Relaxed structures from a DFT study of Mo on Si's site at the Si core of the 90° Shockley partial in SiC (F-43m)

They can include metastable forms and reference structures, such as a clean host or a free molecule. Learned potentials proposed many of the starting structures, and made any amorphous part.

The defect in the dipole's cell (C288MoSi287, charge -2, net moment 2 μB), relaxed in r2SCAN:
576
Lattice="15.0888 -15.1411 0.0158 16.9147 15.1411 -0.0209 0 0 12.3218" pbc="T T T"
C 12.055 -10.418 0.011
Si 13.837 -9.778 0.01
C 8.443 -7.885 0.018
C 13.823 -7.885 0.008
Si 15.607 -7.253 0.007
Si 10.24 -7.239 0.007
C 15.644 -5.366 0.006
C 20.926 -5.38 0.007
Si 22.698 -4.787 0.023
Si 6.603 -4.699 0.014
Si 12.088 -4.711 0.004
Si 17.429 -4.733 0.004
C 22.753 -2.901 0.024
C 27.847 -2.919 0.007
C 6.53 -2.818 0.01
C 12.19 -2.824 0.003
C 17.537 -2.846 0.001
Si 2.882 -2.196 0.008
Si 14.027 -2.195 0.005
C 2.617 -0.309 0.023
C 14.293 -0.313 0.003
Si 0.814 0.32 0
C 16.281 2.211 -0.002
C 27.268 2.155 0.005
Si 18.08 2.841 -0.005
Si 29.044 2.829 -0.007
Si 12.815 2.885 -0.005
C 18.157 4.733 0
C 23.551 4.681 0.029
C 12.868 4.758 0.004
Si 25.352 5.331 0.005
Si 9.351 5.376 -0.006
Si 14.629 5.371 0.003
Si 19.951 5.353 0.005
C 9.342 7.238 -0.001
C 14.638 7.253 0.005
C 19.969 7.252 0.002
Si 11.105 7.846 0.021
Si 16.402 7.884 0
Si 21.758 7.886 0.007
C 11.083 9.712 0.047
C 16.366 9.773 -0.004
C 21.732 9.785 -0.004
Si 12.828 10.351 0.006
Si 18.131 10.408 -0.008
C 18.034 12.298 -0.016
Si 14.472 12.905 -0.018
Si 10.828 0.467 0.113
Si 23.542 2.755 0.065
Si 24.521 -2.326 0.171
C 25.058 -0.501 0.606
C 26.592 -0.496 1.315
Mo 8.715 0.378 1.311
C 13.053 -12.938 1.546
Si 14.816 -12.296 1.549
C 14.739 -10.408 1.548
C 20.034 -10.369 1.531
Si 16.507 -9.771 1.547
C 11.13 -7.89 1.548
C 16.491 -7.886 1.546
C 21.776 -7.881 1.539
Si 12.929 -7.252 1.549
Si 18.261 -7.249 1.544
C 12.964 -5.354 1.549
C 18.291 -5.369 1.544
Si 20.064 -4.752 1.546
Si 9.361 -4.658 1.517
Si 14.769 -4.728 1.546
C 20.149 -2.869 1.539
C 14.878 -2.839 1.547
C 9.403 -2.722 1.468
Si 16.692 -2.204 1.539
Si 11.323 -2.143 1.527
C 22.173 -0.382 1.49
C 16.939 -0.318 1.524
Si 18.759 0.31 1.497
Si 30.176 0.31 1.51
C 3.264 2.227 1.53
C 13.647 2.224 1.54
C 18.964 2.2 1.528
C 8.434 2.405 1.496
Si 15.424 2.848 1.539
Si 20.794 2.804 1.533
Si 4.991 2.899 1.513
Si 10.196 2.9 1.523
C 15.5 4.737 1.542
C 20.849 4.709 1.543
C 26.245 4.664 1.539
C 10.234 4.784 1.539
Si 6.701 5.4 1.51
Si 11.992 5.375 1.545
Si 17.277 5.365 1.54
C 22.668 7.249 1.55
C 17.294 7.259 1.541
Si 13.751 7.87 1.547
Si 19.074 7.889 1.54
C 13.717 9.749 1.548
C 19.043 9.786 1.536
Si 15.465 10.393 1.536
Si 20.825 10.429 1.535
C 15.374 12.28 1.523
Si 17.113 12.929 1.522
C 16.89 14.82 1.516
Si 11.131 -9.804 1.552
Si 23.548 -7.296 1.551
Si 7.545 -7.234 1.56
C 23.542 -5.446 1.559
C 7.548 -5.306 1.552
Si 25.291 -4.841 1.625
C 3.831 -2.815 1.554
Si 21.921 -2.272 1.554
Si 26.965 -2.332 1.554
Si 5.628 -2.15 1.567
C 5.341 -0.263 1.591
C 11.733 -0.298 1.575
Si 3.49 0.34 1.552
Si 13.482 0.333 1.552
Si 26.268 2.727 1.552
Si 22.654 5.327 1.568
C 11.994 7.244 1.557
C 25.264 -2.997 1.715
C 24.384 2.106 1.656
Si 23.919 0.231 1.868
C 29.28 -0.338 3.009
Si 21.338 0.268 3.019
Si 27.402 0.263 2.962
Si 7.572 2.969 3.032
C 15.717 -12.928 3.087
Si 17.468 -12.288 3.089
C 12.051 -10.425 3.088
C 17.396 -10.404 3.086
Si 13.834 -9.782 3.087
Si 19.152 -9.761 3.081
C 8.443 -7.889 3.098
C 13.823 -7.89 3.086
C 19.131 -7.888 3.083
Si 15.606 -7.255 3.085
Si 20.895 -7.272 3.081
Si 10.238 -7.231 3.085
C 15.644 -5.368 3.084
C 20.902 -5.415 3.085
C 10.256 -5.308 3.076
Si 22.668 -4.846 3.092
Si 12.078 -4.701 3.088
Si 17.429 -4.733 3.083
Si 6.652 -4.648 3.099
C 22.676 -3.02 3.089
C 27.85 -2.905 3.102
C 12.16 -2.807 3.095
C 17.535 -2.848 3.079
C 6.642 -2.693 3.104
Si 2.874 -2.199 3.085
Si 14.019 -2.189 3.088
Si 19.322 -2.222 3.076
Si 8.598 -2.14 3.074
C 9.188 -0.382 3.147
C 2.63 -0.308 3.079
C 14.295 -0.309 3.103
C 19.548 -0.335 3.055
Si 0.829 0.322 3.066
Si 16.101 0.321 3.08
Si 10.89 0.364 3.092
C 16.289 2.211 3.076
C 21.66 2.157 3.096
C 27.243 2.16 3.064
C 5.825 2.345 3.071
C 11.034 2.253 3.077
Si 18.087 2.838 3.072
Si 29.032 2.818 3.059
Si 12.798 2.859 3.082
C 12.857 4.741 3.085
C 18.163 4.734 3.078
C 23.548 4.679 3.129
C 7.577 4.82 3.058
Si 25.352 5.326 3.087
Si 9.351 5.392 3.068
Si 14.624 5.363 3.082
Si 19.958 5.355 3.082
C 14.635 7.247 3.086
C 9.341 7.251 3.082
C 19.978 7.262 3.08
Si 11.11 7.844 3.101
Si 16.4 7.881 3.081
Si 21.771 7.9 3.086
C 11.092 9.698 3.129
C 16.363 9.771 3.076
C 21.761 9.821 3.077
Si 12.828 10.355 3.094
Si 18.128 10.405 3.073
C 18.03 12.295 3.063
Si 14.467 12.914 3.055
Si 6.05 0.495 3.18
Si 23.531 2.757 3.185
Si 24.356 -2.349 3.267
C 23.847 -0.516 3.73
Si 8.134 0.495 4.317
C 22.307 -0.502 4.404
C 26.735 -0.383 4.547
C 13.038 -12.941 4.621
Si 14.809 -12.301 4.625
C 14.734 -10.412 4.627
C 20.03 -10.364 4.631
Si 11.149 -9.783 4.63
Si 16.504 -9.774 4.625
C 11.14 -7.879 4.624
C 16.487 -7.889 4.625
C 21.775 -7.873 4.626
Si 18.257 -7.253 4.622
Si 23.548 -7.285 4.637
Si 7.544 -7.238 4.64
Si 12.935 -7.249 4.625
C 12.971 -5.356 4.622
C 18.286 -5.375 4.623
C 23.544 -5.429 4.645
C 7.549 -5.315 4.638
Si 20.057 -4.764 4.623
Si 9.368 -4.683 4.64
Si 14.773 -4.728 4.624
C 20.135 -2.891 4.62
C 3.809 -2.833 4.624
C 14.885 -2.842 4.621
Si 21.904 -2.328 4.611
Si 26.96 -2.275 4.631
Si 5.582 -2.153 4.629
Si 16.695 -2.204 4.619
C 16.942 -0.319 4.617
Si 3.434 0.334 4.634
Si 13.454 0.338 4.65
Si 18.741 0.315 4.601
Si 30.155 0.307 4.568
C 3.255 2.227 4.62
C 13.65 2.222 4.623
C 18.953 2.205 4.616
C 8.437 2.321 4.563
Si 15.43 2.844 4.618
Si 20.775 2.818 4.621
Si 26.338 2.805 4.637
Si 4.981 2.905 4.619
Si 10.203 2.904 4.601
C 15.5 4.736 4.622
C 20.842 4.719 4.627
C 26.28 4.707 4.622
C 10.217 4.771 4.611
Si 22.648 5.338 4.649
Si 6.698 5.409 4.601
Si 11.988 5.367 4.625
Si 17.279 5.363 4.619
C 11.989 7.236 4.639
C 17.293 7.256 4.62
C 22.665 7.254 4.631
Si 13.75 7.864 4.627
Si 19.073 7.884 4.62
C 13.718 9.741 4.628
C 19.039 9.779 4.614
Si 15.465 10.394 4.615
Si 20.818 10.419 4.614
C 15.372 12.285 4.601
Si 17.113 12.93 4.6
C 16.891 14.822 4.579
Si 25.3 -4.829 4.684
C 25.278 -2.976 4.74
C 9.404 -2.781 4.657
Si 11.297 -2.148 4.653
C 5.188 -0.283 4.662
C 11.622 -0.264 4.698
C 24.557 2.139 4.741
Si 24.988 0.258 4.953
C 7.801 -0.292 6.008
Si 21.511 0.26 6.049
Si 8.323 -2.151 6.112
C 19.637 -0.337 6.101
C 29.362 -0.342 6.124
Si 27.568 0.262 6.08
C 21.692 2.158 6.138
C 5.872 2.257 6.147
Si 7.59 2.935 6.11
C 7.577 4.793 6.133
Si 9.346 5.386 6.149
C 18.032 12.297 6.145
Si 14.472 12.905 6.142
C 15.708 -12.928 6.168
Si 17.458 -12.286 6.169
C 12.055 -10.419 6.171
C 17.393 -10.398 6.167
Si 13.836 -9.779 6.169
Si 19.147 -9.741 6.161
C 8.444 -7.888 6.18
C 13.823 -7.887 6.167
C 19.135 -7.868 6.163
Si 15.607 -7.253 6.166
Si 10.245 -7.249 6.17
Si 20.904 -7.249 6.164
C 15.644 -5.366 6.165
C 20.925 -5.377 6.168
C 10.278 -5.347 6.161
Si 22.698 -4.786 6.183
Si 6.603 -4.701 6.175
Si 12.094 -4.717 6.164
Si 17.429 -4.732 6.164
C 22.752 -2.9 6.185
C 27.847 -2.919 6.168
C 6.523 -2.81 6.173
C 12.201 -2.828 6.161
C 17.538 -2.845 6.16
Si 2.877 -2.197 6.17
Si 14.037 -2.199 6.163
Si 19.333 -2.219 6.152
C 2.62 -0.309 6.181
C 14.313 -0.317 6.166
Si 0.815 0.32 6.158
Si 16.102 0.321 6.153
Si 6.042 0.359 6.183
C 16.287 2.211 6.16
C 27.268 2.155 6.166
C 11.078 2.347 6.156
Si 18.084 2.841 6.156
Si 23.542 2.755 6.226
Si 29.044 2.828 6.153
Si 12.831 2.895 6.16
C 18.159 4.734 6.162
C 23.551 4.68 6.19
C 12.871 4.764 6.167
Si 25.352 5.329 6.167
Si 14.634 5.374 6.163
Si 19.952 5.353 6.166
C 9.34 7.243 6.159
C 14.639 7.254 6.167
C 19.969 7.252 6.164
Si 11.105 7.849 6.18
Si 16.403 7.885 6.161
Si 21.758 7.886 6.168
C 11.082 9.713 6.208
C 16.365 9.774 6.157
C 21.732 9.787 6.158
Si 12.828 10.352 6.166
Si 18.13 10.407 6.154
Si 24.521 -2.325 6.332
Si 10.93 0.496 6.285
C 25.058 -0.501 6.767
Si 8.829 0.503 7.321
C 26.593 -0.496 7.476
C 9.415 -2.744 7.619
C 8.453 2.318 7.63
C 13.052 -12.938 7.706
Si 14.814 -12.296 7.709
C 14.737 -10.408 7.709
C 20.027 -10.363 7.689
Si 11.132 -9.808 7.713
Si 16.505 -9.77 7.707
C 11.133 -7.897 7.711
C 16.49 -7.885 7.706
C 21.774 -7.879 7.7
Si 12.931 -7.256 7.71
Si 23.546 -7.294 7.712
Si 7.547 -7.233 7.721
Si 18.259 -7.248 7.705
C 12.969 -5.359 7.709
C 18.29 -5.368 7.705
C 23.541 -5.445 7.72
C 7.553 -5.302 7.711
Si 9.373 -4.668 7.675
Si 14.773 -4.73 7.707
Si 20.063 -4.749 7.707
C 20.148 -2.867 7.701
C 3.823 -2.816 7.716
C 14.884 -2.841 7.708
Si 21.921 -2.271 7.715
Si 26.965 -2.332 7.715
Si 11.346 -2.153 7.685
Si 16.697 -2.204 7.7
Si 5.609 -2.145 7.731
C 22.173 -0.381 7.651
C 11.767 -0.299 7.742
C 16.947 -0.319 7.688
Si 3.474 0.341 7.72
Si 13.512 0.325 7.717
Si 18.764 0.311 7.659
Si 30.175 0.31 7.669
C 3.256 2.229 7.691
C 13.655 2.219 7.702
C 18.966 2.2 7.69
Si 26.268 2.726 7.713
Si 15.431 2.846 7.701
Si 20.796 2.804 7.694
Si 4.978 2.909 7.675
Si 10.206 2.944 7.687
C 15.5 4.736 7.703
C 20.85 4.71 7.704
C 26.245 4.662 7.701
C 10.221 4.795 7.7
Si 22.656 5.328 7.729
Si 6.696 5.404 7.67
Si 11.992 5.377 7.706
Si 17.279 5.365 7.702
C 11.99 7.242 7.718
C 17.293 7.259 7.702
C 22.669 7.251 7.711
Si 13.75 7.869 7.708
Si 19.074 7.889 7.702
C 13.715 9.748 7.71
C 19.042 9.786 7.697
Si 15.464 10.392 7.697
Si 20.823 10.429 7.697
C 15.372 12.279 7.684
Si 17.111 12.928 7.683
C 16.889 14.82 7.674
Si 25.291 -4.84 7.786
C 5.31 -0.259 7.764
C 24.384 2.106 7.817
C 25.264 -2.996 7.876
Si 23.919 0.232 8.029
C 9.119 -0.282 9.027
Si 27.402 0.262 9.124
C 15.712 -12.928 9.248
C 17.394 -10.402 9.247
Si 13.834 -9.783 9.249
Si 19.149 -9.758 9.242
C 13.823 -7.89 9.249
C 19.13 -7.886 9.244
Si 15.607 -7.255 9.247
Si 20.894 -7.271 9.242
Si 10.24 -7.235 9.246
C 15.645 -5.368 9.247
C 20.901 -5.414 9.246
C 10.262 -5.315 9.234
Si 12.084 -4.706 9.248
Si 17.429 -4.733 9.245
C 17.535 -2.848 9.242
Si 19.322 -2.222 9.239
Si 8.614 -2.104 9.188
C 2.616 -0.308 9.243
C 19.55 -0.334 9.218
C 29.28 -0.339 9.17
Si 0.821 0.321 9.229
Si 10.885 0.343 9.247
Si 16.109 0.319 9.245
Si 21.339 0.269 9.181
C 11.019 2.237 9.218
C 16.292 2.211 9.239
C 27.243 2.16 9.225
C 5.814 2.361 9.222
Si 12.793 2.85 9.238
Si 18.089 2.839 9.234
Si 29.032 2.817 9.221
Si 7.577 2.947 9.177
C 12.85 4.734 9.244
C 18.164 4.735 9.239
C 7.578 4.805 9.202
Si 25.353 5.326 9.248
Si 9.343 5.396 9.236
Si 14.621 5.358 9.243
Si 19.959 5.357 9.243
C 14.631 7.243 9.246
C 9.338 7.252 9.244
C 19.98 7.264 9.241
Si 16.398 7.879 9.242
Si 21.774 7.904 9.247
C 16.362 9.769 9.238
C 21.765 9.828 9.237
Si 18.126 10.405 9.235
C 18.026 12.294 9.225
Si 14.466 12.914 9.216
Si 17.463 -12.286 9.251
C 12.051 -10.426 9.251
C 8.444 -7.888 9.258
Si 22.667 -4.846 9.254
Si 6.657 -4.636 9.256
C 22.676 -3.019 9.251
C 27.849 -2.905 9.263
C 12.172 -2.812 9.254
C 6.65 -2.669 9.252
Si 2.87 -2.198 9.25
Si 14.028 -2.192 9.25
C 14.307 -0.312 9.27
Si 6.01 0.509 9.349
C 21.661 2.157 9.258
Si 23.532 2.757 9.346
C 23.548 4.68 9.29
Si 11.108 7.843 9.264
C 11.091 9.698 9.29
Si 12.827 10.355 9.255
Si 24.356 -2.349 9.429
C 23.847 -0.516 9.892
Si 8.116 0.504 10.35
C 22.307 -0.502 10.566
C 26.736 -0.383 10.708
Si 30.154 0.307 10.73
C 8.431 2.319 10.704
C 16.887 14.822 10.743
C 13.038 -12.941 10.783
Si 14.809 -12.301 10.788
C 14.734 -10.412 10.79
C 20.028 -10.361 10.79
Si 11.15 -9.782 10.792
Si 16.504 -9.774 10.788
C 11.14 -7.877 10.788
C 16.488 -7.889 10.788
C 21.777 -7.878 10.782
Si 18.257 -7.253 10.785
Si 23.548 -7.287 10.801
Si 7.546 -7.233 10.799
Si 12.935 -7.248 10.787
C 12.971 -5.355 10.786
C 18.286 -5.376 10.786
C 23.544 -5.43 10.806
C 7.553 -5.305 10.795
Si 20.058 -4.764 10.785
Si 25.3 -4.829 10.846
Si 9.372 -4.669 10.782
Si 14.773 -4.728 10.787
C 20.135 -2.891 10.782
C 3.814 -2.829 10.783
C 9.42 -2.754 10.772
C 14.884 -2.842 10.787
Si 21.904 -2.328 10.773
Si 26.96 -2.275 10.793
Si 11.304 -2.152 10.809
Si 16.695 -2.204 10.783
Si 5.592 -2.137 10.792
C 5.162 -0.275 10.821
C 11.593 -0.272 10.841
C 16.942 -0.319 10.783
Si 3.422 0.337 10.798
Si 13.436 0.334 10.804
Si 18.741 0.315 10.765
C 3.25 2.23 10.779
C 13.642 2.218 10.779
C 18.953 2.205 10.778
Si 15.425 2.842 10.778
Si 20.775 2.819 10.782
Si 26.338 2.806 10.798
Si 4.977 2.911 10.777
Si 10.193 2.894 10.759
C 15.497 4.733 10.782
C 20.843 4.72 10.788
C 26.28 4.708 10.783
C 10.214 4.765 10.768
Si 22.648 5.34 10.81
Si 6.7 5.402 10.756
Si 11.984 5.362 10.788
Si 17.277 5.362 10.78
C 11.988 7.232 10.799
C 17.292 7.255 10.781
C 22.667 7.257 10.791
Si 13.748 7.862 10.788
Si 19.073 7.885 10.781
C 13.717 9.739 10.789
C 19.04 9.78 10.774
Si 15.464 10.393 10.777
Si 20.82 10.423 10.775
C 15.371 12.284 10.763
Si 17.112 12.93 10.762
C 25.278 -2.977 10.901
C 24.558 2.14 10.903
Si 24.988 0.258 11.114
C 7.799 -0.36 11.947
Si 8.334 -2.138 12.224
Si 21.511 0.259 12.21
Si 27.568 0.262 12.242
C 15.709 -12.928 12.33
Si 17.461 -12.286 12.331
C 17.395 -10.398 12.329
Si 19.15 -9.743 12.324
C 19.137 -7.87 12.326
Si 20.906 -7.254 12.324
C 10.269 -5.329 12.319
Si 19.333 -2.219 12.314
C 19.637 -0.338 12.264
C 29.362 -0.342 12.286
Si 16.09 0.322 12.313
Si 6.077 0.361 12.315
C 21.692 2.158 12.299
C 5.868 2.257 12.297
C 11.065 2.327 12.299
Si 7.587 2.93 12.27
C 7.578 4.794 12.287
